formula & case & functional & contribution of platinum 5d atomic orbitals to the molecular orbital that loses an electron on vertical ionization [%] & contribution of chlorine 3p atomic orbitals to the molecular orbital that loses an electron on vertical ionization [%] & root-mean-square (RMS) radius of the orbital from which the electron is removed in vertical ionization [Å] \\
\hline
gaseous PtCl & name: platinum monochloride & ωB97M-V//ωB97X-D3(BJ) & 52 & 47 & 1.6 \\